| Formula | Case | Functional | Remark | Equilibrium In-H bond length, charge state +1 [Å] | Indium–hydrogen harmonic stretching wavenumber, charge state +1 [cm^-1] | Anharmonic ν(In-H), q = +1 [cm^-1] | Harmonic In–D stretching frequency, charge state +1 [cm^-1] | Anharmonic ν(In-D), q = +1 [cm^-1] |
|---|---|---|---|---|---|---|---|---|
| As-vacancy–2H complex near the Al2O3/In0.5Ga0.5As(001) interface, In0.5Ga0.5As cation-terminated | 2.0 Å deep in In0.5Ga0.5As, from interface 1 at its cation-terminated top (001) face bordering Al2O3 | DFT-r2SCAN | one site in one model; this method missed its lab check | 1.778 | 1524 | 1480 | 1083 | 1058 |